Simulation summary

Q: What does DFT-HSE06 give for As$_\text{Ga}$ in α-Ga$_{2}$O$_{3}$ in R-3c (1 out of 16)?
A: The unit-cell edge length a is 5.010 Å, the unit-cell edge length c is 13.52 Å, the avg. dopant–NN distance (6 neighbors) is 2.115 Å and the change in cell volume per atom is 1.795 %.

Q: What does DFT-r2SCAN give for Ir$_\text{Mo}^{0}$ in Ir3 Mo1 Ti4 in I4/mmm (32-atom simulation cell)?
A: The mean outward NN displacement Δr around the defect is 0.021 Å and the maximum displacement of a host atom from its unrelaxed position is 0.031 Å.

Q: What does DFT (LDA) give for In4 Ni1 Pt2(10-11) in R-3m (10.9-Å-thick slab)?
A: The work function Φ is 4.22 eV.

Task: estimate the DFT-PBEsol result for B1 Co6 Sn2(111) in Fm-3m (8.6-Å-thick slab) (remark: doubtful).
Answer: DOS within ~0.2 eV of E$_{F}$ 1.297 states/eV per atom and DOS spin polarization near E$_{F}$ -58.84 %

Q: What does N12 give for V$_\text{Rh}^{0}$ (site 1 of 5) in Al1 Cu1 Rh14 in P4/mmm (32-atom simulation cell)?
A: The DOS within ~0.4 eV of E$_{F}$ is 1.351 states/eV per atom.

Q: What does DFT-HSE06 give for V$_\text{La}^{0}$ in La2 O6 Pt1 Zn1 in R-3 (30-atom simulation cell)?
A: The largest local magnetic moment (spin contribution) is 0.610 μB.

Task: estimate the HSE03 result for HfZrNb3MoN6 in Amm2.
Answer: calculated bandgap 0.00 eV

Task: estimate the r2SCAN+SOC result for ScHfRuIr in Imm2.
Answer: DOS within ~0.4 eV of E$_{F}$ 0.265 states/eV per atom

Q: What does BEEF-vdW give for Co1 Ga1 Ge1(110) in F-43m (7.9-Å-thick slab) (remark: doubtful: it includes the strain energy of another functional's geometry)?
A: The E$_{surf}$ is 1.11 J/m2.

Q: What does PET-OMAD-S (machine-learned potential) give for Ga1 Hf3 N1(110) in Cmcm (6.4-Å-thick slab)?
A: The E$_{surf}$ is 2.10 J/m2.

Q: What does HISS give for Zn$_\text{Cd}$ in ordered Mg$_{0.25}$Cd$_{0.25}$Hg$_{0.5}$S in I-42m (1 out of 8)?
A: The calculated widest band gap in the vicinity of the Fermi level is 2.151 eV and the calculated energy gap between occupied and unoccupied states is 2.151 eV.

Q: What does WC give for a neutral Nb-on-Si antisite in NbSi2 in P3112 (27-atom cell, Si-rich) (remark: doubtful: it includes the strain energy of another functional's geometry)?
A: The formation energy is 4.12 eV.

Task: estimate the HISS result for L12 TaRh$_{3}$(111) (13.3-Å-thick slab) (remark: doubtful: it includes the strain energy of another functional's geometry).
Answer: E$_{surf}$ 2.87 J/m2

Q: What does DFT-HSE06 give for Hf1 In2 Mn1 S6 Ti1 in C2?
A: The calculated bandgap is 0.65 eV.

Task: estimate the MACE-MPA-0 (machine-learned potential) result for ordered Cd$_{0.5}$Zn$_{0.5}$S(110) in Pmn2$_{1}$ (10.2-Å-thick slab).
Answer: E$_{surf}$ 0.30 J/m2

Q: What does vdW-DF3-opt2 give for C1 Ge3 Si2 in I-4m2?
A: The DOS within ~0.2 eV of E$_{F}$ is 0.049 states/eV per atom.